{"compound": "Zr5CuSn3 intermetallic", "space_group": "P6_3/mcm", "system": "+3% [0001] uniaxial strain", "method": "r²SCAN", "near-Fermi-level density of states (DOS, window half-width ≈ 0.4 eV) [states/eV per atom]": 0.771, "strain energy [meV/atom]": 10.37, "uniaxial tensile stress (negative in compression) [GPa]": 5.187}
{"compound": "Nb8Al2C3N3", "space_group": "P-3m1", "method": "PW91", "near-Fermi-level density of states (DOS, window half-width ≈ 0.4 eV) [states/eV per atom]": 0.408}
{"compound": "TiMo3S4Se4", "space_group": "Pm", "method": "vdW-DF-cx", "near-Fermi-level density of states (DOS, window half-width ≈ 0.4 eV) [states/eV per atom]": 0.295}
{"compound": "Fe", "space_group": "I4/mmm", "system": "+0.8% uniaxial strain along [100]", "method": "r²SCAN", "near-Fermi-level density of states (DOS, window half-width ≈ 0.4 eV) [states/eV per atom]": 1.125, "maximum spin magnetic moment on a single atom [Bohr magnetons]": 2.523, "strain energy [meV/atom]": 0.680, "uniaxial tensile stress (negative in compression) [GPa]": 3.203, "observed": "unstrained Fe (γ, Fm-3m): ordered moment 0.7 μB (for Fe, neutron diffraction)"}
{"compound": "Ge4S4SeTe3", "space_group": "R3m", "method": "GGA-PBE", "near-Fermi-level density of states (DOS, window half-width ≈ 0.4 eV) [states/eV per atom]": 0.312}
{"compound": "PbRu3O8", "space_group": "C2/m", "method": "r²SCAN", "near-Fermi-level density of states (DOS, window half-width ≈ 0.4 eV) [states/eV per atom]": 0.553}
{"compound": "MgHgTe2 (magnesium mercury telluride)", "space_group": "Fd-3m", "method": "GGA-PBEsol", "near-Fermi-level density of states (DOS, window half-width ≈ 0.4 eV) [states/eV per atom]": 0.441, "total energy with respect to the P4/mmm-ordered phase [meV/atom]": 57.91}
{"compound": "Ga2AlN2P", "space_group": "P3m1", "system": "+1.5% biaxial strain parallel to (0001), zero out-of-plane strain", "method": "r²SCAN", "near-Fermi-level density of states (DOS, window half-width ≈ 0.4 eV) [states/eV per atom]": 0.047, "strain energy [meV/atom]": 6.266, "mean in-plane stress (negative in compression) [GPa]": 4.697}